Calculations on LaCuI (No. 12) (orbitals: Cu I La) with r2SCAN+rVV10 yield a relative La f contribution to the DOS at the Fermi level of the freestanding monolayer of 8 %.